{"compound": "the gas-phase silylation RhCl(CO)2 + SiHCl3 → Rh(SiCl3)(CO)2 + HCl", "method": "CCSD(T)//ωB97X-D3(BJ)", "remark": "not checked against measurements", "enthalpy of reaction at 298 K [kJ/mol]": 6.3}